Task: estimate the r2SCAN result for a Ga atom (bonded to 4 O at 1.78 to 1.92 Å) in amorphous Ga-Zn oxide (Ga:Zn = 1:1) (defect-free, quenched sample 6) (remark: such values missed their lab check; a learned potential made the glass).
Answer: C_Q (e²qQ/h) of ⁷¹Ga 27.8 MHz and asymmetry ηQ of the quadrupole coupling tensor 0.56